First-principles data

HSE06 hybrid DFT predicts that the (100) surface of PtNi2Ga in I-4m2 (3.7 Å film) has an electron work function of 4.89 eV.

r2SCAN meta-GGA gives CsCl-type LaTl in Pm-3m, no. 221 a unit-cell parameter a of 3.978 Å. When it is measured, a = 3.91 Å (CsCl type).

DFT-LDA predicts that the (101) MoCo<sub>3</sub>Al<sub>2</sub> surface in P4/mmm, no. 123 (13.1 Å thick layer) has an electron work function of 4.39 eV.

r2SCAN+D3(BJ) predicts that a nanosheet of ordered Hf<sub>0.8</sub>Zr<sub>0.2</sub>S<sub>0.8</sub>Se<sub>1.2</sub> in Cm, no. 8 (layer number N = 1) has an IP of 6.10 eV.

DFT (PBEsol) predicts that In substituting for Ge (5-fold site) in Y2TaPt4Ge3 in C222 (1 in 9) has a substitution energy of 1.13 eV.

rev-vdW-DF2 predicts that Sn7GeTe8 in Cm has a mean atomic volume of 31.6 Å³/atom.

HISS gives Nb<sub>2</sub>CoIrPb<sub>2</sub> in P-4m2, no. 115 a bulk modulus B of 181 GPa.

HSE06+D3 predicts that a nanosheet of ordered In<sub>0.5</sub>Ga<sub>0.5</sub>Te in P-3m1, no. 164 (layer number N = 1) has a computed smallest direct gap of 2.143 eV.